Computed values

When a surface Hf atom (bonded to 6 O, and to Cl of the adsorbate; 3.2 Å below the adsorbate-free surface's top heavy atom; one of 2 alike) beside reacted WCl6 (split into Cl5W (on Hf and O) and Cl (on Hf)) on amorphous HfO2 with 6.7 OH per nm² (coverage 0.84 per nm²) is calculated with r²SCAN ΔSCF on r²SCAN+rVV10 geometries (remark: its lab check passed, but had no case like this; one small patch, and a learned potential made the glass; other products may be lower; less sure for a transition metal in a compound), the core-level Hf 4f7/2 binding-energy shift (relative to the substrate's own line) is 0.70 eV, the initial-state part of the Hf 4f7/2 shift (relative to the substrate's own line) is 0.72 eV and the final-state (screening) part of the Hf 4f7/2 shift (relative to the substrate's own line) is -0.02 eV. When a Hf atom (bonded to 4 Cl, and to C of the surface) of intact adsorbed HfCl4 on symmetrically dimerized bare diamond(100)(2×1) surface (0.99 nm⁻² coverage) is calculated with HSE06 ΔSCF on r²SCAN+rVV10 geometries (remark: not checked against measurements; a lower magnetic state wasn't used; less sure, as electrons probably drifted into a level that the hole pulls down; less sure for a transition metal in a compound), the core-level Hf 4f7/2 binding-energy shift (relative to Hf bonded to 4 Cl in gaseous HfCl4) is -1.72 eV. We ran r²SCAN ΔSCF on r²SCAN+rVV10 geometries on a Hf atom (bonded to 4 N, and to O of the surface) of intact adsorbed Hf(NMe2)4 on AlN(0001) with three OH and one H2O per four outermost Al atoms, one on each (1.00 nm⁻² coverage) (remark: not checked against measurements; the slab has an unscreened polarization field; the surface is metastable, as it has a lower form; at best metastable, as a reacted form is lower; less sure for a transition metal in a compound) and found that its core-level Hf 4f7/2 binding-energy shift (relative to Hf bonded to 4 N in gaseous Hf(NMe2)4) is 0.06 eV, its initial-state part of the Hf 4f7/2 shift (relative to Hf bonded to 4 N in gaseous Hf(NMe2)4) is 0.96 eV and its final-state (screening) part of the Hf 4f7/2 shift (relative to Hf bonded to 4 N in gaseous Hf(NMe2)4) is -0.90 eV. When a Hf atom (in C9H24HfN3; bonded to 3 N, and to 3 O of the surface) of the adsorbed product of the step O-H* + Hf(NEtMe)4 → O-Hf(NEtMe)3* + HNEtMe on hydroxylated α-Al2O3(0001) surface with 15.3 bridging OH groups per nm² (0.73 nm⁻² coverage) is calculated with r²SCAN ΔSCF on r²SCAN+rVV10 geometries (remark: not checked against measurements; the product may have lower forms; less sure for a transition metal in a compound), the core-level Hf 4f7/2 binding-energy shift (relative to Hf bonded to 4 N in gaseous Hf(NEtMe)4) is -0.75 eV and the initial-state part of the Hf 4f7/2 shift (relative to Hf bonded to 4 N in gaseous Hf(NEtMe)4) is -0.10 eV. We ran HSE06 ΔSCF on r²SCAN+rVV10 geometries on a Hf atom (bonded to 3 N and 5 C) of intact adsorbed HfCp(NMe2)3 on hydroxylated anatase TiO2(001), with 4.7 terminal OH per nm² (coverage 0.78 per nm²) (remark: not checked against measurements; the real surface's full reconstruction is left out; at best metastable, as a reacted form is lower; less sure for a transition metal in a compound) and found that its core-level Hf 4f7/2 binding-energy shift (relative to Hf bonded to 3 N and 5 C in gaseous HfCp(NMe2)3) is 0.74 eV. We ran r²SCAN ΔSCF on r²SCAN+rVV10 geometries on a Hf atom (in C6H18HfN3; bonded to 3 N, and to S of the surface) of the adsorbed product of the step S-H* + Hf(NMe2)4 → S-Hf(NMe2)3* + HNMe2 on (SH + H)/Ge(100)-(2×1) (one pair per dimer, all SH on one side of the row) (0.78 nm⁻² coverage) (remark: not checked against measurements; the product may have lower forms; less sure for a transition metal in a compound) and found that its core-level Hf 4f7/2 binding-energy shift (relative to Hf bonded to 4 N in gaseous Hf(NMe2)4) is 0.01 eV, its initial-state part of the Hf 4f7/2 shift (relative to Hf bonded to 4 N in gaseous Hf(NMe2)4) is 1.25 eV and its final-state (screening) part of the Hf 4f7/2 shift (relative to Hf bonded to 4 N in gaseous Hf(NMe2)4) is -1.24 eV. When a Hf atom (in Cl3Hf; bonded to 3 Cl, and to As of the surface) of the adsorbed product of the step HfCl4 → HfCl3* + Cl* on clean InAs(110) (0.64 nm⁻² coverage) is calculated with r²SCAN ΔSCF on r²SCAN+rVV10 geometries (remark: not checked against measurements; the product may have lower forms; less sure, as electrons probably drifted into a level that the hole pulls down; less sure for a transition metal in a compound), the core-level Hf 4f7/2 binding-energy shift (relative to Hf bonded to 4 Cl in gaseous HfCl4) is -2.37 eV and the final-state (screening) part of the Hf 4f7/2 shift (relative to Hf bonded to 4 Cl in gaseous HfCl4) is -2.36 eV. We ran r²SCAN ΔSCF on r²SCAN+rVV10 geometries on a Hf atom (bonded to 3 N and 5 C) of intact adsorbed HfCp(NMe2)3 on bare Pt(111) slab (0.94 nm⁻² coverage) (remark: not checked against measurements; less sure for a transition metal in a compound) and found that its core-level Hf 4f7/2 binding-energy shift (relative to Hf bonded to 3 N and 5 C in gaseous HfCp(NMe2)3, after adding the adsorbate-free surface's work function) is 1.53 eV, its initial-state part of the Hf 4f7/2 shift (relative to Hf bonded to 3 N and 5 C in gaseous HfCp(NMe2)3, after adding the adsorbate-free surface's work function) is 3.74 eV and its final-state (screening) part of the Hf 4f7/2 shift (relative to Hf bonded to 3 N and 5 C in gaseous HfCp(NMe2)3, after adding the adsorbate-free surface's work function) is -2.21 eV. We ran PBEsol ΔSCF on r²SCAN+rVV10 geometries on a Hf atom (bonded to 6 C and 2 Cl, and to 2 O of the surface) of intact adsorbed HfCp2Cl2 on hydroxylated monoclinic ZrO2(-111) surface (4.5 bridging OH/nm²) (0.75 nm⁻² coverage) (remark: not checked against measurements; partly dissociated, with a bond stretched by over 18%; at best metastable, as a reacted form is lower; a bond of the surface opens; less sure for a transition metal in a compound) and found that its core-level Hf 4f7/2 binding-energy shift (relative to Hf bonded to 2 Cl and 10 C in gaseous HfCp2Cl2) is -1.02 eV.